Computed values

Within MACE-MPA-0 (machine-learned potential), Mg3Si2GeN6 (P31m) is found to have a bulk modulus B of 128 GPa.